Computed values

With DFT-r2SCAN, we obtain for a neutral vacancy on the Ga sublattice (site 3 of 3) in In4Ga3PAs6 (space group #1) (28 atoms per supercell) a mean outward shift of the defect site's first shell of neighbours of -0.180 Å and a largest shift of a host atom of 0.249 Å. With DFT-r2SCAN, we obtain for a Ge atom occupying a Ga lattice site (site 3 of 5) in InGa5As4Sb2 (space group #25) (1 out of 10) a lattice constant a of 4.226 Å, a lattice constant b of 4.161 Å, a lattice constant c of 17.71 Å, a mean distance from the doped site to its 4 nearest neighbours of 2.601 Å and a change in volume per atom of 1.179 %. Calculations on gallium tantalate(110) surface (space group #109) (11.6-Å-thick slab) with DFT-PBEsol yield an electron affinity of 5.32 eV. Calculations on a neutral Ru-on-La antisite in SrLaRu2Ge2 (space group P4mm) (24-atom cell, from the pure elements) with DFT-r2SCAN yield a formation energy of 4.10 eV. With r2SCAN+D3(BJ)-ATM, we obtain for Y8BiTe4Se3 (space group #166) a density of states within about 0.4 eV of the Fermi level of 0.452 states/eV per atom. With GAM, we obtain for K2PdF3Br(010) surface (space group #38) (14.8-Å-thick slab) an ionization energy of 4.65 eV. Calculations on a neutral Se-on-Te antisite (site 2 of 3) in Ta2Pt2Se5Te3 (space group P3m1) (36-atom cell) with SOGGA yield a density of states within about 0.4 eV of the Fermi level of 0.419 states/eV per atom. With DFT-HSE06, we obtain for a thin film exposing the (100) face of indium phosphide (around 14 angstroms thick, outermost phosphorus swapped out for arsenic) an ionization energy of 5.34 eV.